When SrPdCdGa2 in P4/nmm is calculated with PET-OMat-S (machine-learned potential), the shear modulus (Hill average) is 17.94 GPa, the Young's modulus (Hill average) is 48.66 GPa, the elastic constant C11 is 85.48 GPa, the elastic constant C12 is 28.25 GPa, the elastic constant C13 is 51.36 GPa and the elastic constant C33 is 79.60 GPa.

When the L12 PtNi3(111) surface (8.4 Å film) is calculated with MACE-MPA-0 (machine-learned potential), the surface energy is 1.86 J/m².

We ran DFT (PBEsol) on Pb substituting for Al (site 2 of 5) in CuAl7 in P2/m (1 in 28) and found that its density of states within about 0.4 eV of the Fermi level is 0.398 states/eV per atom.

We ran DFT (r2SCAN) on the neutral V_Al defect (site 4 of 4) in NiCu2Al3 in P2/m (24-atom cell) and found that its density of states within about 0.4 eV of the Fermi level is 0.256 states/eV per atom.

We ran DFT (LDA) on the NiAl2(100) surface in C2/m (6.3 Å film) and found that its density of states within about 0.2 eV of the Fermi level is 0.416 states/eV per atom.

We ran HSE03 on the (11-20) surface of CdZnO2 in P3m1 (10.1 Å film) and found that its electron affinity is 4.62 eV.

When the (110) surface of HfNbC2 in P4/mmm (6.8 Å film) is calculated with DFT (r2SCAN), the surface energy is 1.61 J/m².

In experiments on ZnO (wurtzite, P63mc), the electron affinity is 4.35 eV. When the BCT-zinc(II) oxide(100) surface (5.5 Å film) is calculated with HSE06@PBE, the electron affinity is 3.71 eV.

As measured, Li2Se (Fm-3m) has a formation enthalpy of -417 kJ/mol (CaF2 structure (C1), 298 K). We ran SCAN on antifluorite lithium selenide and found that its formation energy is -1.42 eV per atom.

When Tl3VSe3S in R3m is calculated with r2SCAN0 (remark: doubtful: it includes the strain energy of another functional's geometry), the energy of mixing from Tl3VSe4 and Tl3VS4 in the I-43m structure is -1.673 meV/atom.

When Tl3Al3P3SbAs2 in P31m is calculated with DFT (PBEsol), the volume is 25.9 Å³ per atom.

We ran SCAN on Ta6GaGe in Pm-3 and found that its calculated band gap is 0.00 eV.

We ran optB88-vdW on the (100) surface of Sc4AlN5 in C2/m (13.5 Å film) and found that its work function is 3.00 eV.

When CsK2Cl3 in C2/m is calculated with DFT (LDA) (remark: doubtful: the cell and its end members may not have kept one structure), the energy of mixing from KCl and CsCl in the Pm-3m structure is 33.91 meV/atom.

We ran DFT (PBE) on BaSr3Zr4O12 in Pm and found that its mean distance from Sr to its 8 nearest neighbours is 2.761 Å and its mean distance from Ba to its 8 nearest neighbours is 2.855 Å.

We ran DFT (PBE) on the neutral In_Ga defect (site 1 of 2) in ordered In0.6Ga0.4P0.6Sb0.4 in Cm (30-atom cell, from the pure elements) and found that its formation energy is -0.01 eV.

When Mg2SnS3 in P-3m1 is calculated with WC (remark: doubtful: it includes the strain energy of another functional's geometry), the formation energy is -1.17 eV per atom.

We ran PET-OMat-S (machine-learned potential) on the SrZrBi2(11-20) surface in R-3m (8.6 Å film) and found that its surface energy is 0.55 J/m².

When Hf2TaC3 in Immm is calculated with DFT (r2SCAN) (remark: doubtful: it includes the strain energy of another functional's geometry), the energy of mixing from TaC and HfC in the Fm-3m structure is -42.33 meV/atom.

When GePbN2O in Cm is calculated with mBJ (remark: doubtful), the hole mass (harmonic mean over directions) is 1.943 m_e.

We ran rev-vdW-DF2 on the PtCu2(100) surface in I4/mmm (5.5 Å film) and found that its work function is 5.50 eV.

When the RuIr(100) surface in C2/m (4.4 Å film) is calculated with DFT (r2SCAN), the density of states within about 0.2 eV of the Fermi level is 1.419 states/eV per atom.

We ran DFT (PBEsol) on In3GaScAlN6 in Cm and found that its energy of mixing from In3GaAl2N6 and In3GaSc2N6 in the Cm structure is 13.46 meV/atom.

When a freestanding sheet of indium monotelluride in P6_3/mmc (3 layers) is calculated with r2SCAN+rVV10, the ionization potential is 5.11 eV.